* the gas-phase dissociation n-C3F7I → CF3CF2CFI + F, parent molecule: heptafluoro-1-iodopropane: B2GP-PLYP-D3(BJ)//ωB97X-D3(BJ) (remark: not checked against measurements) dissociation energy at 0 K 4.70 eV
* interstitial H in amorphous Ga-Zn oxide (Ga:Zn = 2:1), charge -1, with H bonded to Ga at 1.60 Å, Zn at 1.80 Å, and 2.75 Å from the nearest O: r2SCAN (remark: a learned potential made the glass; this method's wavenumbers just missed their lab check) harmonic ν_max of H 1736 cm-1, Bader charge of H -0.43 e
* O₂ molecule at an interstitial site in amorphous InGaZnO with an In:Ga:Zn ratio of 3:2:1, void-edge site that at charge 0 holds triplet O₂ bound end-on to In, O–In = 2.63 Å, distal O not bonded to a metal, Fermi energy at the conduction band bottom, O₂ gas as reference: HISS (remark: a learned potential made the glass; not checked against measurements, and a related check on crystals missed; without dispersion; one site in one model) defect formation energy, q = 0 0.93 eV, defect formation energy, q = -1 -0.69 eV, defect formation energy, q = -2 -1.27 eV
* B-doped Si₃Ge (P-4m2, 0.694% of Si sites substituted, 2.5×10²⁰ cm⁻³), ordered alloy, periodic array of neutral dopants, site beside 4 Si, at the undoped r2SCAN lattice, site symmetry -42m, no spin-orbit coupling: LAK on r2SCAN geometries (remark: not checked against measurements; another form is close in energy, and other methods may prefer it) rms hole–defect scattering matrix element of the dopant multiplied by supercell volume Ω, for q = 0.40 Å⁻¹ at 0.08 eV from the valence band maximum 98 eV Å³